Simulation summary

According to HISS, interstitial oxygen in amorphous InGaZnO4 (site forming a peroxide in charge state 0, one O bonded to Ga (1.91 Å) and In (2.13 Å), the other to two In (2.19 and 2.33 Å)) (remark: a learned potential made the glass; not checked against measurements, and a related check on crystals missed; a single hole may be bound too weakly; one site in one model; includes a lasting rearrangement of the glass) has a transition level below conduction band (-1/-2) of 1.84 eV and a transition level above valence band (-1/-2) of 1.62 eV.

At the HSE06 (relaxed in HSE06) level, interstitial O in amorphous In-Ga-Zn oxide (In:Ga:Zn = 1:1:2) (at a site where it rests at charge 0 as a peroxide ion, with O bonded to Zn at 1.98 Å, In at 2.30 Å, In at 2.33 Å, and O bonded to Zn at 2.05 Å, Zn at 2.30 Å) (remark: a learned potential made the glass; not checked against measurements, and a related check on crystals missed; one site in one model) shows a transition level below conduction band (0/-1) of 1.13 eV, a transition level below conduction band (-1/-2) of 1.60 eV, a transition level above valence band (0/-2) of 1.10 eV, a transition level above valence band (0/-1) of 1.33 eV and a transition level above valence band (-1/-2) of 0.87 eV.